DFT results

Task: estimate the r2SCAN with HSE06 band edges result for Zn on the Sr site in PtZnSr3O6 in R-3c (remark: further charges may be stable).
Answer: N_unpaired (q = +1) 1 and N_unpaired (q = 0) 0.00

Q: What does r2SCAN with HSE06 band edges give for a substitutional Li impurity at the Be site in Al2BeSiN4 in I-42m (remark: further charges may be stable)?
A: The N_unpaired (q = 0) is 1 and the N_unpaired (q = -1) is 0.00.

Q: What does r2SCAN with HSE06 band edges give for the B interstitial in diamond-cubic germanium (remark: further charges may be stable)?
A: The N_unpaired (q = +1) is 0.00, the N_unpaired (q = 0) is 1 and the N_unpaired (q = -1) is 0.00.

Task: estimate the r2SCAN with HSE06 band edges result for a Si vacancy in MgSrSi in Pnma (remark: further charges may be stable).
Answer: N_unpaired (q = +2) 0.00 and N_unpaired (q = +1) 1

Q: What does r2SCAN+rVV10 with HSE06 band edges give for a substitutional Sb impurity at the Sn site in SnAg2Se3 in Imm2?
A: The N_unpaired (q = +1) is 0.00 and the N_unpaired (q = 0) is 1.

Q: What does r2SCAN with HSE06 band edges give for interstitial Cr in Si2ON2 in Cmc21?
A: The N_unpaired (q = +2) is 4, the N_unpaired (q = +1) is 5 and the N_unpaired (q = -2) is 2.

Q: What does r2SCAN with HSE06 band edges give for N on the Al site in AlIn2N3 in Cmc21 (remark: further charges may be stable)?
A: The N_unpaired (q = +2) is 0.00 and the N_unpaired (q = +1) is 1.

Task: estimate the r2SCAN with HSE06 band edges result for a substitutional La impurity at the Ca site in olivine-type calcium thiosilicate (4c position, (x, y, z) = (0.23, 0.25, 0.48)) (remark: further charges may be stable).
Answer: N_unpaired (q = +1) 0.00 and N_unpaired (q = 0) 1